DFT results

Within DFT (PBEsol), TaCo2Al (P4/mmm) is found to have a D(E) averaged from about 0.2 eV below to about 0.2 eV above EF of 0.720 states/eV per atom, a mean Fermi speed of 3.743 10⁵ m/s, a Hill shear modulus of 98.33 GPa, a VRH Young's modulus of 256.3 GPa, a C11 of 331.6 GPa and a C12 of 156.9 GPa. Within DFT (PBE), WNbCSi (R3m, no. 160) (+3.6% isotropic strain within the (0001) plane) is found to have a D(E) averaged from about 0.2 eV below to about 0.2 eV above EF of 0.701 states/eV per atom, a mean Fermi speed of 3.814 10⁵ m/s, a strain energy Es of 21.34 meV/atom and an average in-plane normal stress (+ tensile, − compressive) of 7.327 GPa. intermetallic Ni₃Ta (I4/mmm, no. 139) (using the Ni₃Fe cell parameters) was studied in DFT (PBEsol), where its D(E) averaged from about 0.2 eV below to about 0.2 eV above EF equals 0.338 states/eV per atom, its mean Fermi speed equals 4.800 10⁵ m/s and its largest atomic spin magnetic moment equals 0.000 μB. Within revPBE, Ta3CN2 (Amm2) (remark: doubtful: the average over energy may be far from the value at the Fermi level itself, and can even change the other way) is found to have a D(E) averaged from about 0.2 eV below to about 0.2 eV above EF of 0.221 states/eV per atom. Within DFT (LDA), body-centered cubic Nb is found to have a D(E) averaged from about 0.2 eV below to about 0.2 eV above EF of 1.543 states/eV per atom and a mean Fermi speed of 5.524 10⁵ m/s. Within LAK, the indium silver telluride InAgTe₂ (P4̄2₁m, no. 113) (remark: doubtful) is found to have a D(E) averaged from about 0.2 eV below to about 0.2 eV above EF of 0.117 states/eV per atom. Fe3MnPtNi (P3m1) was studied in DFT (LDA), where its D(E) averaged from about 0.2 eV below to about 0.2 eV above EF equals 1.210 states/eV per atom and its largest atomic spin magnetic moment equals 2.325 μB. Ge₅Si₃C₂ (Cm, no. 8) was studied in DFT (LDA), where its D(E) averaged from about 0.2 eV below to about 0.2 eV above EF equals 0.061 states/eV per atom. intermetallic Ni₃Zn₃Sn₂ (Pmm2, no. 25) was studied in DFT (PBE), where its D(E) averaged from about 0.2 eV below to about 0.2 eV above EF equals 0.447 states/eV per atom. intermetallic CdLiBi (P4/nmm, no. 129) was studied in DFT (r2SCAN), where its D(E) averaged from about 0.2 eV below to about 0.2 eV above EF equals 0.291 states/eV per atom. Within DFT (LDA), B2 YRh (Pm3̄m, no. 221) (-2.25% strain applied along the [001] axis) is found to have a D(E) averaged from about 0.2 eV below to about 0.2 eV above EF of 0.496 states/eV per atom, a strain energy Es of 1.289 meV/atom and an applied uniaxial stress (σ > 0 for tension) of -1.851 GPa. TiMoS2Se2 (Pm) (on the lattice of WMoS2Se2) was studied in PBE+D3(BJ), where its D(E) averaged from about 0.2 eV below to about 0.2 eV above EF equals 0.638 states/eV per atom. Within DFT (PBEsol), V₂CN (P4/mmm, no. 123) is found to have a D(E) averaged from about 0.2 eV below to about 0.2 eV above EF of 0.629 states/eV per atom and a mean Fermi speed of 4.692 10⁵ m/s. Within DFT (PBEsol), Pt2Pd2GeSi3 (Pm) (-2% biaxial strain in the (001) plane) is found to have a D(E) averaged from about 0.2 eV below to about 0.2 eV above EF of 0.258 states/eV per atom, a strain energy Es of 9.553 meV/atom and an average in-plane normal stress (+ tensile, − compressive) of -5.170 GPa. the hafnium boride HfB₂ (P6/mmm, no. 191) (using the TiB₂ cell parameters) was studied in DFT (LDA), where its D(E) averaged from about 0.2 eV below to about 0.2 eV above EF equals 0.094 states/eV per atom. Within DFT (r2SCAN), a sheet of molybdenum rhenium selenide MoReSe₄ (isotropic in-plane strain of -0.5%) is found to have a D(E) averaged from about 0.2 eV below to about 0.2 eV above EF of 0.378 states/eV per atom. Within DFT (PBEsol), WMoCuAl5 (P4/mmm) (-0.8% biaxial strain in the (001) plane) (remark: doubtful) is found to have a D(E) averaged from about 0.2 eV below to about 0.2 eV above EF of 0.128 states/eV per atom. Within optB86b-vdW, Zn₂SeTe (R3̄m, no. 166) is found to have a D(E) averaged from about 0.2 eV below to about 0.2 eV above EF of 0.315 states/eV per atom and a mean Fermi speed of 6.243 10⁵ m/s. Within DFT (PBEsol), intermetallic Fe₃Al (Fm3̄m, no. 225) is found to have a D(E) averaged from about 0.2 eV below to about 0.2 eV above EF of 0.885 states/eV per atom, a mean Fermi speed of 2.525 10⁵ m/s, a spin polarisation in the vicinity of the Fermi level of -46.84 % and a largest atomic spin magnetic moment of 2.397 μB. Experimentally, it has an ordered moment of 2.14 μB (ordered bcc, for Fe, Fe site with eight Fe neighbours). the sodium lithium niobium sulfide NaLiNbS₂ (P3m1, no. 156) was studied in PBE+D3(BJ), where its D(E) averaged from about 0.2 eV below to about 0.2 eV above EF equals 0.440 states/eV per atom. CSi₃ (P3m1, no. 156) (shear strain of +3.6% between the [0001] and [11̄00] directions) was studied in DFT (LDA), where its D(E) averaged from about 0.2 eV below to about 0.2 eV above EF equals 0.227 states/eV per atom, its mean Fermi speed equals 5.505 10⁵ m/s, its strain energy Es equals 3.982 meV/atom and its shear stress component equals 2.509 GPa. Within DFT (PBEsol), the manganese thallium phosphide Mn₂TlP₃ (P6̄m2, no. 187) (P = 9 GPa) is found to have a D(E) averaged from about 0.2 eV below to about 0.2 eV above EF of 0.689 states/eV per atom, a spin polarisation in the vicinity of the Fermi level of 47.09 % and a largest atomic spin magnetic moment of 0.949 μB. Within DFT (PBE), bcc Mo is found to have a D(E) averaged from about 0.2 eV below to about 0.2 eV above EF of 0.632 states/eV per atom, a mean Fermi speed of 7.749 10⁵ m/s, a Hill shear modulus of 117.4 GPa, a VRH Young's modulus of 306.3 GPa, a C11 of 460.9 GPa and a C12 of 160.7 GPa. Experimentally, it has a shear modulus of 122.9 GPa, a Young's modulus of 329 GPa (wire), a C11 of 455 GPa (single crystal) and a C12 of 176 GPa (bcc). Within DFT (PBEsol), the palladium germanide Pd₃Ge (Pm3̄m, no. 221) (remark: doubtful) is found to have a D(E) averaged from about 0.2 eV below to about 0.2 eV above EF of 0.265 states/eV per atom.